At the HSE06, of the electrons alone, at long wavelengths level, Ba$_2$ZnF$_6$ (#139) shows a double refraction of 0.010 and a refr. index of 1.550.
At the r2SCAN, of the electrons alone level, La2GeI2 (R-3m) shows a double refraction of 1.280 and a refr. index of 3.190.
According to r2SCAN, of the electrons alone, at long wavelengths, LiY$_3$SiSe$_6$S (#4) has a double refraction of 0.049 and a refr. index of 2.732.
At the r2SCAN, of the electrons alone, at long wavelengths level, TlCuHfSe$_3$ (#63) shows a double refraction of 0.469 and a refr. index of 3.293.
When TeO2 (P41212) is measured, the size of the birefringence is 0.16 (paratellurite, single crystal, at 589 nm) and the refractive index is 2.27 (at 633 nm). At the r2SCAN, of the electrons alone level, alpha-TeO$_2$ shows a double refraction of 0.150 and a refr. index of 2.276.
According to HSE06, of the electrons alone, at long wavelengths, KNaTiO3 (C2/c) has a double refraction of 0.199 and a refr. index of 1.718.
According to r2SCAN, of the electrons alone, at long wavelengths, LiSrLaSe3 (Imm2) has a double refraction of 0.088 and a refr. index of 2.334.
At the r2SCAN, of the electrons alone level, Li$_3$NbOCl$_5$ (#10) shows a double refraction of 0.303 and a refr. index of 1.955.
In the lab, CuBr (F-43m) shows a refractive index of 2.16 (at 535 nm). At the r2SCAN, of the electrons alone level, CuBr (Fm-3m) shows a double refraction of 0.000 and a refr. index of 2.642.
At the r2SCAN, of the electrons alone, at long wavelengths level, KBr$_2$Cl (#10) shows a double refraction of 1.458 and a refr. index of 2.086.
According to r2SCAN, of the electrons alone, Ca(ClO$_2$)$_2$ (#68) has a double refraction of 0.090 and a refr. index of 1.750.
According to r2SCAN, of the electrons alone, YBr$_3$(ClO$_2$)$_2$ (#2) has a double refraction of 1.019 and a refr. index of 2.133.
At the HSE06, of the electrons alone, at long wavelengths level, Rb2KSc(BO3)2 (P-3m1) shows a double refraction of 0.118 and a refr. index of 1.677.
At the r2SCAN, of the electrons alone, at long wavelengths level, PbBi$_2$S$_4$ (#166) shows a double refraction of 0.689 and a refr. index of 3.494.
According to r2SCAN, of the electrons alone, at long wavelengths, HoOI (P4/nmm) has a double refraction of 0.189 and a refr. index of 2.102.
According to r2SCAN, of the electrons alone, Cl4 Ir1 Nb1 O2 (C2/m) has a double refraction of 0.609 and a refr. index of 2.406.
According to HSE06, of the electrons alone, at long wavelengths, RbHgGeF6 (P-1) has a double refraction of 0.133 and a refr. index of 1.411.
At the r2SCAN, of the electrons alone, at long wavelengths level, Li2AlCl5 (P21) shows a double refraction of 0.009 and a refr. index of 1.569.
In the lab, MoO3 (Pnma) shows a refractive index of 2.3. At the r2SCAN, of the electrons alone, at long wavelengths level, beta′-MoO3 (P21/c) shows a double refraction of 0.204 and a refr. index of 2.367.
At the r2SCAN, of the electrons alone, at long wavelengths level, Ba$_3$CaOCl$_6$ (#186) shows a double refraction of 0.015 and a refr. index of 1.734.
At the r2SCAN, of the electrons alone, at long wavelengths level, RbScTe4 (P4/nbm) shows a double refraction of 1.577 and a refr. index of 3.317.
At the r2SCAN, of the electrons alone, at long wavelengths level, Cd2Sb3I (C2/c) shows a double refraction of 0.252 and a refr. index of 3.311.
According to r2SCAN, of the electrons alone, at long wavelengths, PbBi$_2$Po$_2$S$_2$ (#166) has a double refraction of 0.628 and a refr. index of 4.514.
At the r2SCAN, of the electrons alone level, ZnInGaO$_4$ (#160) shows a double refraction of 0.011 and a refr. index of 2.015.